Simulation summary

Task: estimate the ωB97M(2) with measured sublimation enthalpies result for the reaction MoH2Cp2(g) + 5/6 (CH3)3CNH2(g) → Mo(s) + 7/3 cyclo[CH2CH2CH2CHCH](g) + 5/6 CH3CN(g) (remark: the same calculation in ωB97M-V missed its lab check).
Answer: ΔrH(298 K) -0.02 eV

Task: estimate the ωB97M(2) with measured sublimation enthalpies result for the reaction Zn(C2H5)2(g) + 1/2 [RhCl(CO)2]2(g) → Rh(s) + Zn(C2H5)Cl(g) + 1/2 C2H4(g) + 1/2 C2H6(g) + 2 CO(g) (remark: the same calculation in ωB97M-V missed its lab check).
Answer: ΔrH(298 K) 0.11 eV

Q: What does ωB97M(2) with measured sublimation enthalpies give for the reaction Ru(tmm)(CO)3(g) + 4 (CH3)2NNH2(g) → Ru(s) + 4 CH3NCH2(g) + 4 HCN(g) + 3 CO(g) + 7 H2(g) (tmm: trimethylenemethane) (remark: the same calculation in ωB97M-V missed its lab check)?
A: The ΔrH(298 K) is 6.81 eV.

Q: What does ωB97M-V with measured sublimation enthalpies give for the reaction Ir(C2H4)2Cp(g) + 9 NH3(g) → Ir(s) + 9 HCN(g) + 31/2 H2(g) (remark: this method missed its lab check)?
A: The ΔrH(298 K) is 15.43 eV.